DFT results

| formula | case | theory | remark | C_Q(¹⁷O) [MHz] | quadrupolar asymmetry parameter η$_Q$ |
|---|---|---|---|---|---|
| InGaZnO$_4$ in the amorphous phase | O atom (of a hydroxyl; neighbours Zn at 2.06 Å (which has 4 O), Zn at 2.07 Å (4 O), In at 2.24 Å (6 O); H at 0.969 Å; 0.97 Å from the defect) at interstitial H (charge -1; as a hydroxyl; nearest metals Zn at 2.6 Å, Zn at 2.7 Å, In at 2.7 Å, In at 2.9 Å and Zn at 3.4 Å) | r2SCAN | such values missed their lab check; a learned potential made the glass; it may ionize in a larger cell; metals trap two of the electrons, and in HSE06 such forms are almost never as stable as charge +1 | -6.15 | 0.26 |